Q: What does HSE give for GaZn2Sc3 in #164?
A: The density of states within about 0.4 eV of the Fermi energy is 0.494 states/eV per atom.

Task: estimate the rMS-RPBEl result for a sheet of NbMo2SSe5.
Answer: density of states within about 0.4 eV of the Fermi energy 0.357 states/eV per atom